DFT results

| Compound | Symmetry | System | Theory | Remark | Relative energy E_rel vs. the WC-type polymorph [meV atom⁻¹] |
|---|---|---|---|---|---|
| MoN | F-43m | - | rSCAN | doubtful: it includes the strain energy of another functional's geometry | 273.4 |
| molybdenum phosphide (MoP) | P6_3/mmc | relaxed from the NiAs structure type | PET-OMat-S (machine-learned potential) | - | 89.02 |
| tungsten phosphide (WP) | P6_3/mmc | - | PET-OMat-S (machine-learned potential) | - | 97.61 |
| tungsten mononitride (WN) | P6_3mc | - | revPBE | doubtful: it includes the strain energy of another functional's geometry | -9.92 |
| δ′-niobium nitride | - | - | PET-OMAD-S (machine-learned potential) | - | 168.1 |